DFT results

GGA-PBEsol gives the band of the O-H stretch of hydrogen-bonded OH bonded to Hf and Si (one mode per cell) at the reacting site after the step O-SiMe3* + HfCl4 → O-HfCl3* + SiMe3Cl (earlier: SiMe3(NMe2) binds at O-H and loses NMe2 as HNMe2) on α-cristobalite SiO2(101) with 4.9 single silanols per nm² (1.6 nm² cell) (remark: such values missed their lab check in r2SCAN+rVV10; the product may have lower forms) a harmonic vibrational frequency of 3275 cm-1.
r²SCAN+rVV10 predicts that the band of the up-and-down vibration of H bonded to three Mo (mixed with the in-plane vibration of H bonded to three Mo; the lower in wavenumber of 2 such; one mode per cell) at the reacting site before the step SiH2* → SiH* + H* (earlier: SiH4 dissociates at its bond to H, then the fragment gives H to the face) on clean (110) surface of molybdenum (cell area 1.1 nm²) (remark: such values missed their lab check in r2SCAN+rVV10) has a harmonic vibrational frequency of 1131 cm-1 and an ω_harm (D in place of H) of 801 cm-1.
PBEsol at r²SCAN's lattice gives the (Ca_Zr + C_O) complex in monoclinic ZrO2 (charge +4, at a 3-fold site of O, C1 symmetry, local vibrational mode: the highest of 4) (remark: its lab check passed, but had no case like this) a harmonic frequency of 1520 cm-1.
RPBE at r²SCAN's lattice gives the (C_O + C_O) complex in β-Ga2O3 (charge +1, at a 3-fold site of O, Ci symmetry, local vibrational mode: the only one, mainly a stretch of C-C) (remark: its lab check passed, but had no case like this) a harmonic frequency of 1609 cm-1.
GGA-PBEsol predicts that the band of the symmetric Co-Mo stretch of Mo bonded to Cl, four Co and two O (mixed with the motion of the slab's own bonds; one mode per cell) at the reacting site after the step MoO2Cl2 → MoO2Cl* + Cl* on clean (0001) surface of cobalt (cell area 0.8 nm²) (remark: such values missed their lab check in r2SCAN+rVV10; the product may have lower forms; less sure, as it couples to atoms that were held) has a harmonic vibrational frequency of 315 cm-1.
rev-vdW-DF2 predicts that the band of the symmetric Ti-O stretch of O bonded to three Ti (mixed with the symmetric Ti-O stretch of OH bonded to three Ti; the higher in wavenumber of 2 such; one mode per cell) on TiN(111), with a full layer of O in the places of the next N, and H on one O in three (0.9 nm² cell) (remark: such values missed their lab check in r2SCAN+rVV10; an idealized termination) has a harmonic vibrational frequency of 610 cm-1.
r²SCAN+rVV10 gives a loss peak (mostly the O-H stretch of OH bonded to Hf) in the infrared difference spectrum (after less before, reacting groups only, field normal to the surface, 20 cm-1 line width) of the step O-H* + MoF6 → O-MoF5* + HF on hydroxylated (-111) face of monoclinic-phase HfO2 with singly coordinated OH at 2.3 nm⁻² and bridging OH at 2.3 nm⁻² (cell area 1.3 nm²) (remark: such values missed their lab check in r2SCAN+rVV10; other bonds also changed, which the equation doesn't show; the product may have lower forms) a harmonic vibrational frequency of 3808 cm-1.
rev-vdW-DF2 gives the band of the Si-O stretch of O bonded to Hf and Si (mixed with the symmetric N-C stretch of CH3 bonded to N; Hf-O stretch of O bonded to Hf and Si; one mode per cell) at the reacting site after the step O-H* + Hf(NMe2)4 → O-Hf(NMe2)3* + HNMe2 on Si0.5Ge0.5(100), with OH on each dimer's Si and H on its Ge, on alternate sides of the row (cell area 1.2 nm²) (remark: one random arrangement of the alloy; the product may have lower forms) a harmonic vibrational frequency of 980 cm-1.
r²SCAN+rVV10 predicts that the band of the Ge-Si stretch of SiH3 bonded to Ge (one mode per cell) at the reacting site after the step SiH4(g) → SiH3* + H* (at neighbouring atoms of two dimers in one row (bare Ge and bare Ge)) on clean Si(001)-(2×1) surface (cell area 2.4 nm²) (remark: the product may have lower forms) has a harmonic vibrational frequency of 352 cm-1 and an ω_harm (D in place of H) of 341 cm-1.
RPBE predicts that N_S in 2H-MoS2 (2H polytype, at the measured lattice, charge -1, C3v symmetry, local vibrational mode: the 3rd highest of 3, mostly of atoms other than the defect's N, in a phonon gap) (remark: its lab check passed, but had no case like this) has a harmonic frequency of 253 cm-1.
RPBE at r²SCAN's lattice predicts that Ga on As's site next to Si on As's site in zinc-blende GaAs (F-43m) (charge -1, Cs symmetry, local vibrational mode: the 3rd highest of 3) (remark: the structure may be metastable in r2SCAN) has a vibrational wavenumber in the harmonic approximation using a cell with 64 sites and a single k point of 313 cm-1.
HSE06 at r²SCAN's lattice gives N on Al's site in wurtzite AlN (P63mc) (charge +3, Cs symmetry, local vibrational mode: the highest of 2, mainly a stretch of N-N) a harmonic frequency of 1226 cm-1.
PBEsol at r²SCAN's lattice predicts that Na on Ga's site in wurtzite GaN (P63mc) (charge -2, C3v symmetry, local vibrational mode: the highest of 7, mostly of atoms other than the defect's Na, 2-fold degenerate) (remark: may lie within the host's longitudinal optical band) has a harmonic frequency of 762 cm-1.
rev-vdW-DF2 gives the band of the C-O stretch of CO bonded to W (the higher in wavenumber of 2 such; one mode per cell) at the reacting site before the step W(CO)5* → W(CO)4* + CO* (earlier: W(CO)6 dissociates at its bond to CO) on clean (0001) surface of ruthenium (cell area 1.0 nm²) (remark: such values missed their lab check in r2SCAN+rVV10) a harmonic vibrational frequency of 2047 cm-1.
rev-vdW-DF2 gives the band of the Ga-O stretch of O bonded to Ga and Si (one mode per cell) at the reacting site before the step O-SiH2(NEt2)* + H2O → O-SiH2(OH)* + HNEt2 (earlier: SiH2(NEt2)2 binds at O-H and loses NEt2 as HNEt2) on a-InGaZnO4 terminated by OH at an areal density of 6.9 nm⁻² (cell area 1.2 nm²) (remark: such values missed their lab check in r2SCAN+rVV10; one small patch, and a learned potential made the glass) a harmonic vibrational frequency of 567 cm-1.
GGA-PBEsol predicts that the band of the antisymmetric Ru-C stretch of C bonded to O and Ru (mixed with the skeletal bend at C bonded to three C and Ru; one mode per cell) at the reacting site after the step Ru(dmbd)(CO)3 → Ru(dmbd)(CO)2* + CO (dmbd = 2,3-dimethylbutadiene) on β-Si3N4(0001) with 6.0 NH2 and 6.0 NH per nm² (1.5 nm² cell) (remark: such values missed their lab check in r2SCAN+rVV10; the product may have lower forms; less sure, as it couples to atoms that were held) has a harmonic vibrational frequency of 478 cm-1.
r2SCAN meta-GGA gives the (Va_Al + O_As) complex in AlAs (charge -2, C3v symmetry, local vibrational mode: the highest of 4, 2-fold degenerate) a harmonic frequency of 465 cm-1, a vibrational wavenumber in the harmonic approximation using a cell with 64 sites and a single k point of 465 cm-1 and a harmonic vibrational frequency with ¹⁸O substituted for ¹⁶O at the defect O atom of 445 cm-1.
rev-vdW-DF2 predicts that the band of the bend of CH bonded to two C and Ru (mixed with the skeletal bend at CH bonded to two C and Ru; the 5th highest in wavenumber of 7 such; 3 modes per cell) at the reacting site after the step Ru(chd)(CO)3 → Ru(chd)(CO)2* + CO (chd = 1,3-cyclohexadiene) on hydroxylated α-Al2O3(0001) (15.3 bridging OH/nm²) (cell area 1.4 nm²) (remark: such values missed their lab check in r2SCAN+rVV10; the product may have lower forms) has an intensity-weighted mean harmonic frequency of 987 cm-1.
rev-vdW-DF2 predicts that the band of the rock of CH3 bonded to N (the 3rd highest in wavenumber of 4 such; one mode per cell) at the reacting site after the step SiMe3(NMe2) → SiMe3* + NMe2* on clean (100) surface of copper (cell area 1.0 nm²) (remark: such values missed their lab check in r2SCAN+rVV10; the product may have lower forms) has a harmonic vibrational frequency of 1063 cm-1.
GGA-PBEsol gives the band of the bend of CH bonded to two C and two Ta (mixed with the C-C stretch of CH bonded to two C and Ta; the 5th highest in wavenumber of 9 such; 2 modes per cell) at the reacting site after the step RuCp2 → Ru(C5H5)* + C5H5* on clean (110) surface of tantalum (cell area 1.2 nm²) (remark: such values missed their lab check in r2SCAN+rVV10; the product may have lower forms) an intensity-weighted mean harmonic frequency of 941 cm-1.
GGA-PBEsol gives a vacancy of S next to interstitial H in 2H-WS2 (P63/mmc) (2H polytype, at the measured lattice, charge -1, C3v symmetry, local vibrational mode: the highest of 2) (remark: the ground state's spin is unsure) a harmonic frequency of 1147 cm-1.
PBEsol at r²SCAN's lattice gives the (Va_Se + N_Se) complex in ZnSe (charge +1, Cs symmetry, local vibrational mode: the 2nd highest of 4) (remark: the structure may be metastable in r2SCAN) a vibrational wavenumber in the harmonic approximation using a cell with 64 sites and a single k point of 539 cm-1.
RPBE at r²SCAN's lattice predicts that Mg on Si's site in 4H-SiC (P63mc) (4H polytype, charge 0, C3v symmetry, local vibrational mode: the 3rd highest of 3, mostly of atoms other than the defect's Mg, degenerate, in a phonon gap) (remark: its lab check passed, but had no case like this) has a vibrational wavenumber in the harmonic approximation using a cell with 96 sites and a single k point of 646 cm-1.
PBEsol at r²SCAN's lattice predicts that Al on Si's site next to Si on Hf's site in HfSiO4 (I41/amd) (charge -2, C1 symmetry, local vibrational mode: the 2nd highest of 2, mainly a stretch of O-Al, in a phonon gap) (remark: its lab check passed, but had no case like this) has a harmonic frequency of 802 cm-1.